hydroxylated α-cristobalite SiO₂(101) (single silanols, 4.9 OH/nm²), C atom (in a molecule with no bond to the surface; bonded to 2 C and N) of intact adsorbed aniline, at a coverage of 0.61/nm² | r2SCAN ΔSCF on r2SCAN+rVV10 geometries (remark: not checked against measurements) | C 1s BE shift from C bonded to N and 2 C in aniline vapor 0.20 eV | initial-state part of the C 1s shift (relative to C bonded to N and 2 C in gaseous aniline) 0.88 eV | final-state (screening) part of the C 1s shift (relative to C bonded to N and 2 C in gaseous aniline) -0.68 eV